Crystal	Space group	Functional	Formation enthalpy [eV atom⁻¹]
Ti2V3P5	Cmcm	r2SCAN+rVV10	-1.0